First-principles data

gaseous Hf(OSiH3)I3
functional: ωB97X-D3(BJ)
molecular dipole moment: 1.75 D

free pair of neutral scandium and xenon atoms, lowest electronic state located, positive if the negative end points away from Xe
functional: scalar-relativistic r2SCAN
dipole moment at a separation of 3.25 Å: 2.26 D
dipole moment at a separation of 3.5 Å: 1.71 D
dipole moment at a separation of 3.75 Å: 1.22 D

gaseous Nb(NtBu), name: (tert-butylimido)niobium
functional: ωB97M-V without VV10//ωB97X-D3(BJ)
molecular dipole moment: 2.29 D

free pair of neutral helium and mercury atoms, lowest electronic state located, positive if the negative end points away from Hg
functional: scalar-relativistic r2SCAN
dipole moment at a separation of 2.4 Å: -0.60 D
dipole moment at a separation of 2.6 Å: -0.39 D
dipole moment at a separation of 2.8 Å: -0.25 D
dipole moment at a separation of 3 Å: -0.16 D

an isolated pair of neutral Mg and Bi atoms, lowest electronic state found, positive if the Bi end is positive
functional: scalar-relativistic r2SCAN
dipole moment at a separation of 1.2 Å: -1.33 D
dipole moment at a separation of 1.3 Å: -1.64 D
dipole moment at a separation of 1.4 Å: -1.95 D
dipole moment at a separation of 1.5 Å: -1.31 D
dipole moment at a separation of 1.6 Å: -1.75 D
dipole moment at a separation of 1.8 Å: -2.61 D

gaseous ZnEt2(NH3), name: amminediethylzinc
functional: ωB97M-V without VV10//ωB97X-D3(BJ)
molecular dipole moment: 3.44 D

free pair of neutral ruthenium and platinum atoms, lowest electronic state located, positive if the negative end points away from Pt
functional: scalar-relativistic r2SCAN
dipole moment at a separation of 1.5 Å: 0.27 D
dipole moment at a separation of 1.6 Å: 0.43 D
dipole moment at a separation of 1.8 Å: -0.76 D
dipole moment at a separation of 2 Å: -1.71 D
dipole moment at a separation of 2.2 Å: -2.45 D

free pair of neutral krypton and xenon atoms, lowest electronic state located, positive if the negative end points away from Xe
functional: scalar-relativistic r2SCAN
dipole moment at a separation of 3.5 Å: -0.06 D
dipole moment at a separation of 3.75 Å: -0.03 D

gaseous BMe2(OSiMe3)
functional: PBE0-D3(BJ)
dipole moment μ: 1.04 D
energy of the highest occupied molecular orbital: -7.65 eV
theoretical frontier orbital energy gap: 7.36 eV
zero-point energy (ZPE): 507.0 kJ mol⁻¹
S°(298 K): 473 J/(mol K)
strongest IR band position (harmonic): 1375 cm^-1

gaseous Al(acac)(CH3)2, acac: acetylacetonate
functional: ωB97X-D3(BJ)
molecular dipole moment: 4.59 D

gaseous SiHClI, name: chloroiodosilyl radical
functional: ωB97M-V without VV10//ωB97X-D3(BJ)
molecular dipole moment: 0.89 D

gaseous Cu(acac)(CNMe), name: (acetylacetonato)(methyl isocyanide)copper
functional: ωB97M-V without VV10//ωB97X-D3(BJ)
molecular dipole moment: 5.25 D

gaseous LaCp2Cl
functional: PBE0-D3(BJ)
dipole moment μ: 3.27 D
energy of the highest occupied molecular orbital: -6.80 eV
theoretical frontier orbital energy gap: 5.09 eV
zero-point energy (ZPE): 440.2 kJ mol⁻¹
S°(298 K): 481 J/(mol K)
strongest IR band position (harmonic): 792 cm^-1

gaseous GeMe(OMe)3, name: trimethoxy(methyl)germane
functional: ωB97M-V without VV10//ωB97X-D3(BJ)
molecular dipole moment: 1.03 D

an isolated pair of neutral Nb and Pd atoms, lowest electronic state found, positive if the Pd end is positive
functional: scalar-relativistic r2SCAN
dipole moment at a separation of 0.7 Å: -3.80 D
dipole moment at a separation of 0.8 Å: -3.79 D
dipole moment at a separation of 0.9 Å: -4.03 D
dipole moment at a separation of 1 Å: -4.27 D
dipole moment at a separation of 1.1 Å: -3.11 D
dipole moment at a separation of 1.2 Å: -0.65 D

gaseous Cu(OH)(dmap), name: (1-dimethylamino-2-propoxo)(hydroxo)copper
functional: ωB97M-V without VV10//ωB97X-D3(BJ)
molecular dipole moment: 4.70 D

an isolated pair of neutral Pd and Os atoms, lowest electronic state found, positive if the Os end is positive
functional: scalar-relativistic r2SCAN
dipole moment at a separation of 0.4 Å: -1.48 D
dipole moment at a separation of 0.45 Å: 0.87 D
dipole moment at a separation of 0.5 Å: -0.23 D
dipole moment at a separation of 0.6 Å: 0.25 D
dipole moment at a separation of 0.7 Å: -0.24 D
dipole moment at a separation of 0.8 Å: 1.08 D

free pair of neutral potassium and rhodium atoms, lowest electronic state located, positive if the negative end points away from Rh
functional: scalar-relativistic r2SCAN
dipole moment at a separation of 1.2 Å: 1.51 D
dipole moment at a separation of 1.3 Å: 1.02 D
dipole moment at a separation of 1.4 Å: 0.37 D
dipole moment at a separation of 1.5 Å: -0.35 D
dipole moment at a separation of 1.6 Å: -1.08 D
dipole moment at a separation of 1.8 Å: -2.46 D

gaseous IrMeF2, name: difluoro(methyl)iridium
functional: ωB97M-V without VV10//ωB97X-D3(BJ)
molecular dipole moment: 0.84 D

gaseous Ru(thd)3, thd: 2,2,6,6-tetramethyl-3,5-heptanedionato
functional: PBE0-D3(BJ)
dipole moment μ: 0.76 D
energy of the highest occupied molecular orbital: -5.41 eV
theoretical frontier orbital energy gap: 3.18 eV
zero-point energy (ZPE): 2231.3 kJ mol⁻¹
S°(298 K): 1087 J/(mol K)
strongest IR band position (harmonic): 1564 cm^-1

gaseous Si(OCH3)2(CH2CH2CH3)(cyclo[NSiH2NHSiH2])
functional: ωB97X-D3(BJ)
molecular dipole moment: 0.58 D

gaseous GaH3(PMe3)
functional: PBE0-D3(BJ)
dipole moment μ: 5.77 D
energy of the highest occupied molecular orbital: -7.38 eV
theoretical frontier orbital energy gap: 6.89 eV
zero-point energy (ZPE): 352.6 kJ mol⁻¹
S°(298 K): 399 J/(mol K)
strongest IR band position (harmonic): 1902 cm^-1

gaseous Sb(vinyl)3
functional: PBE0-D3(BJ)
dipole moment μ: 0.58 D
energy of the highest occupied molecular orbital: -6.66 eV
theoretical frontier orbital energy gap: 5.96 eV
zero-point energy (ZPE): 329.6 kJ mol⁻¹
S°(298 K): 421 J/(mol K)
strongest IR band position (harmonic): 555 cm^-1

gaseous SiH2Br, name: bromosilyl radical
functional: ωB97M-V without VV10//ωB97X-D3(BJ)
molecular dipole moment: 1.11 D

free pair of neutral niobium and rhenium atoms, lowest electronic state located, positive if the negative end points away from Re
functional: scalar-relativistic r2SCAN
dipole moment at a separation of 1.4 Å: -2.10 D
dipole moment at a separation of 1.5 Å: -2.48 D
dipole moment at a separation of 1.6 Å: -2.88 D
dipole moment at a separation of 1.8 Å: -2.96 D
dipole moment at a separation of 2 Å: -2.56 D

free pair of neutral germanium and tin atoms, lowest electronic state located, positive if the negative end points away from Sn
functional: scalar-relativistic r2SCAN
dipole moment at a separation of 2.2 Å: 0.65 D

gaseous Mo(NtBu)2Br, name: bromobis(tert-butylimido)molybdenum
functional: ωB97M-V without VV10//ωB97X-D3(BJ)
molecular dipole moment: 3.84 D

gaseous Ru(MeCp)(dmpd), dmpd: 2,4-dimethylpentadienyl
functional: PBE0-D3(BJ)
dipole moment μ: 1.22 D
energy of the highest occupied molecular orbital: -5.68 eV
theoretical frontier orbital energy gap: 5.47 eV
zero-point energy (ZPE): 718.9 kJ mol⁻¹
S°(298 K): 494 J/(mol K)
strongest IR band position (harmonic): 3131 cm^-1

gaseous ScBr
functional: PBE0-D3(BJ)
remark: a ground state's spin is unsure
dipole moment μ: 3.66 D
energy of the highest occupied molecular orbital: -4.97 eV
theoretical frontier orbital energy gap: 2.80 eV
zero-point energy (ZPE): 1.9 kJ mol⁻¹
S°(298 K): 246 J/(mol K)
strongest IR band position (harmonic): 320 cm^-1

an isolated pair of neutral B and Rh atoms, lowest electronic state found, positive if the Rh end is positive
functional: scalar-relativistic r2SCAN
dipole moment at a separation of 0.125 Å: 0.00 D
dipole moment at a separation of 0.15 Å: -0.02 D
dipole moment at a separation of 0.2 Å: 0.09 D
dipole moment at a separation of 0.25 Å: -0.85 D
dipole moment at a separation of 0.3 Å: -0.79 D
dipole moment at a separation of 0.35 Å: -1.53 D

gaseous PCl2(OiPr)
functional: PBE0-D3(BJ)
dipole moment μ: 2.45 D
energy of the highest occupied molecular orbital: -7.87 eV
theoretical frontier orbital energy gap: 7.03 eV
zero-point energy (ZPE): 269.7 kJ mol⁻¹
S°(298 K): 395 J/(mol K)
strongest IR band position (harmonic): 1028 cm^-1

gaseous ReO2F2, name: difluorodioxorhenium
functional: ωB97M-V without VV10//ωB97X-D3(BJ)
molecular dipole moment: 0.43 D